otherwise H-covered 4H-SiC(11-20), reaction SiHCl3(g) → SiHCl2* + Cl* (dissociative adsorption; SiHCl2 goes to the C atom and Cl to the Si atom) at two bonded surface atoms (bare Si and bare C), 1.07 nm² cell by r2SCAN+rVV10 → TS distance between the Si and C atoms that become bonded 2.85 Å, TS distance between the Cl and Si atoms that become bonded 2.39 Å, d(Si–Cl) at the TS (bond cleaved) 2.19 Å, lower bound on ν‡ (imaginary mode, absolute value) 76 cm^-1
bare W(110), reaction SiMe2(C2H4CF3)(NMe2) → SiC6H13NF3* + CH3* (SiMe2(C2H4CF3)(NMe2) = (dimethylamino)dimethyl(3,3,3-trifluoropropyl)silane), 1.13 nm² cell by r2SCAN+rVV10 → d<sub>TS</sub>(Si–C) of the bond cleaved in the reaction 1.99 Å, lower limit on the imaginary-mode wavenumber at the TS 82 cm^-1
bare C54-TiSi<sub>2</sub>(001) slab, reaction C5H13O2Si* → C3H7* + C2H6O2Si* at a full inhibitor layer of trimethoxy(propyl)silane (bound by Si(nPr)(OMe)3 → SiC5H13O2* + CH3O*; 1.3 per nm²), 1.57 nm² surface unit cell by r2SCAN+rVV10 (remark: the slab has a lower form) → d<sub>TS</sub>(Si–C) of the bond cleaved in the reaction 2.36 Å, lower limit on the imaginary-mode wavenumber at the TS 253 cm^-1, ZPE contribution to the barrier height -0.05 eV
unpassivated Ir(111) surface, reaction SiMe3* → SiMe2* + Me* (further dissociation; following SiMe3(NMe2) → SiMe3* + NMe2*; the grafted Si is bonded to one Ir of the surface), surface cell area 1.02 nm² by r2SCAN+rVV10 → d(Si–C) at the TS (bond cleaved) 2.03 Å, lower bound on ν‡ (imaginary mode, absolute value) 137 cm^-1
bare TiN(100) surface, reaction C5H13O2Si* → C3H7* + C2H6O2Si* at a full inhibitor layer of trimethoxy(propyl)silane (bound by Si(nPr)(OMe)3 → SiC5H13O2* + CH3O*; 1.7 per nm²), 1.78 nm² surface unit cell by r2SCAN+rVV10 (remark: an unconfirmed saddle; the saddle may be that of another motion) → d<sub>TS</sub>(Si–C) of the bond cleaved in the reaction 2.81 Å, lower limit on the imaginary-mode wavenumber at the TS 55 cm^-1